DFT results

When monoclinic Sc(NH3)(NH2)F2 [P21/c] is calculated with r²SCAN+rVV10, the field gradient Vzz (Sc) is 1.16 ×10²¹ V/m², the field gradient's asymmetry (Sc) is 0.95, the quadrupole coupling size (Sc) is 6.16 MHz and the highest NQR line (Sc) is 1.19 MHz. When LaAu2GaSi [P4/nmm] is calculated with r2SCAN meta-GGA, the wavelength (dip in reflectance) is 720 nm and the reflectance (dip in reflectance) is 45 %.